First-principles data

Calculations on a neutral Br vacancy in Rb2PdI2Br4 (I4/mmm) (36-atom cell, from the pure elements) with r2SCAN meta-GGA yield a defect formation enthalpy ΔH_f of 1.32 eV.
With HSE06 hybrid DFT, we obtain for the (001) surface of orthorhombic ScZr2Bi (Cmcm) (4.3 Å thick layer) an electronic DOS in a window of about ±0.2 eV centered on the Fermi energy of 0.924 states/eV per atom.
Calculations on a 2D sheet of monoclinic ordered MoSe0.5Te1.5 (Cm) (3-layer) with v2-sregTM (remark: doubtful) yield a directionally averaged hole effective mass (harmonic mean) of 0.712 m0.
With HISS, we obtain for CoRhTe2Br2 (Pm) a theoretical energy gap of 1.68 eV.